Relaxed structures from a DFT study of I on As's site in In3AlAs4 (P-43m)

They can include metastable forms and reference structures, such as a clean host or a free molecule. Learned potentials proposed many of the starting structures, and made any amorphous part.

A periodic cell (Al6As23IIn18, charge -1, atomic moments summing to 0.5 μB), relaxed in DD-RSH-CAM with forces of up to 0.12 eV/Å left:
48
Lattice="-5.9727 -5.9727 5.9727 -5.9727 5.9727 5.9727 -5.9727 0 -11.9455" pbc="T T T"
In -8.966 -0.006 -8.939
As -7.457 1.471 -7.39
As -10.341 -1.498 -7.229
Al -5.981 0.062 -6.033
Al -11.909 -0.077 -5.918
In -8.982 3.046 -5.922
In -8.62 -3.078 -5.727
I -11.127 -4.721 -5.368
As -10.504 1.427 -4.538
As -13.182 -1.607 -4.439
As -7.221 -1.323 -4.412
In -3.203 0.005 -3.314
In -9.181 -5.103 -2.993
In -14.827 -0.101 -3.026
In -8.954 0.014 -2.972
In -11.858 3.087 -3.038
In -11.592 -3.119 -2.701
As -10.456 4.773 -1.572
As -13.288 1.439 -1.496
As -4.443 -1.373 -1.405
As -7.396 1.462 -1.439
As -10.416 -1.282 -1.232
In -9.057 3.026 -0.144
Al -5.952 0.011 -0.032
In -8.782 -2.878 0.101
Al -11.996 0.054 0.096
As -10.653 -4.333 1.3
As -4.505 1.377 1.373
As -7.45 4.436 1.415
As -13.614 -1.153 1.539
As -10.512 1.5 1.452
As -7.253 -1.363 1.556
In -5.988 2.784 2.945
In -12.104 -2.833 2.966
In -8.967 0.01 2.994
In -11.853 2.994 3.137
In -5.872 -2.99 3.157
As -7.695 -4.562 4.247
As -4.587 4.407 4.383
As -10.525 -1.424 4.568
As -7.418 1.361 4.622
As -13.25 1.454 4.715
Al -6.547 5.532 5.355
In -8.926 -2.98 5.984
In -9.058 2.868 6.047
Al -11.933 -0.063 6.081
As -7.508 4.469 7.357
As -10.535 1.342 7.526
